Simulation summary

Within MACE-MPA-0 (machine-learned potential), neutral aluminum on the nickel site (Al_Ni) in NiAl5 (Cmmm) (aluminum-rich, 36 atoms/cell) is found to have a formation energy of 0.15 eV.
Mn2CdSi (P4/mmm) was studied in RPBE, where its density of states within about 0.2 eV of the Fermi level equals 0.554 states/eV per atom, its mean Fermi velocity equals 3.765 10⁵ m/s, its spin polarisation near the Fermi level equals -39.64 % and its largest spin moment on one atom equals 2.318 μB.
Na4ZrCO6(100) (C2) (9.3 Å thick film) was studied in PBE, where its surface energy equals 0.46 J/m².
Within MS2, a neutral vacant yttrium site (Vac_Y) (next to 3 Mg and 9 Y) in MgY (P-6m2) (24 atoms/cell) is found to have a density of states within about 0.4 eV of the Fermi level of 0.997 states/eV per atom.
A neutral vacant phosphorus site (Vac_P) (next to 1 Al and 3 Ga) in GaAlNP (P3m1) (-1% biaxial strain in the (0001) plane of the ordered structure, 32-atom supercell) was studied in LDA, where its mean outward shift of the defect site's first shell of neighbours equals -0.108 Å and its largest shift of a host atom equals 0.490 Å.
Within r2SCAN+D3(BJ), Bi2Sb2SeTe5 (C2/m) is found to have a hole mass (harmonic mean over directions) of 0.139 m_e.
Within PBEsol, NaBiSSe (R3m) is found to have a lattice constant a of 4.089 Å, a lattice constant c of 20.63 Å, a density of 5.722 g/cm³, a mean distance to the nearest neighbour of 2.874 Å and a shortest distance between two atoms of 2.840 Å.
K2NaTaNb2O9 (Pm) was studied in AM05, where its calculated band gap equals 2.05 eV.
Within PBE, a sheet of Sc2Sb2Se4TeS is found to have a calculated band gap of 0.93 eV.
Within PBE, TiVO4 (Cmmm) is found to have a density of states within about 0.2 eV of the Fermi level of 0.488 states/eV per atom, a spin polarisation near the Fermi level of 99.63 % and a largest spin moment on one atom of 0.953 μB.
CuAg3 (Pm-3m) was studied in r2SCAN, where its density equals 10.12 g/cm³, its mean distance to the nearest neighbour equals 2.822 Å, its mean distance from Ag to its 12 nearest neighbours equals 2.822 Å and its mean distance from Cu to its 12 nearest neighbours equals 2.822 Å.
A bismuth substitutional on sulfur (Bi_S) in Cd3S2Se (P-3m1) (12.5% Bi doping) was studied in r2SCAN, where its density of states within about 0.4 eV of the Fermi level equals 0.198 states/eV per atom.